Computed values

formula	system	method	remark	result
oxygen vacancy with incorporated nitrogen near the interface between amorphous Al2O3 and the amorphous InGa3Zn2O8 beneath it	0.3 Å into the amorphous InGa3Zn2O8 from interface 1	HISS	one site in one model; the glass itself may hold the carrier; includes a wider rearrangement of the stack; the same calculation in HSE06 missed its lab check	Fermi level above the amorphous InGa3Zn2O8 VBM at which charge states +2 and 0 have equal formation energy 2.84 eV
complex of one oxygen vacancy and 2 fluorine atoms near the a-HfO2/a-InGa3Zn2O8 interface	2.0 Å into the amorphous HfO2 from interface 1	HSE06	one site in one model; a metastable level; this method missed its lab check	Fermi level above the amorphous InGa3Zn2O8 VBM at which charge states +1 and 0 have equal formation energy 1.44 eV